DFT results

1. AgSbS [Pnma], (100) surface: r²SCAN+rVV10 E_surf 0.40 J/m2
2. rhombohedral Ga3Co4Ge(21-31) slab [R3, no. 146]: r2SCAN meta-GGA O adsorption energy (r2SCAN) -0.092 eV